Crystal; System; Functional; Remark; Bader charge of O (ground state) [e]; Bader charge of O (with the core hole, counting its charge) [e]
OH-terminated α-cristobalite SiO2(101) bearing 4.9 single Si–OH groups per square nanometer; "surface O atom (bonded to H and Si, and to Hf of the adsorbate; level with the adsorbate-free surface's top heavy atom) beside the adsorbed product of the step O-Hf(C5H5)(NMe2)2* + H2O → O-Hf(NMe2)2(OH)* + CpH (earlier: HfCp(NMe2)3 binds at O-H and loses NMe2 as HNMe2), coverage = 0.61/nm2"; r2SCAN on r2SCAN+rVV10 geometries; the product may have lower forms; -1.46; -0.91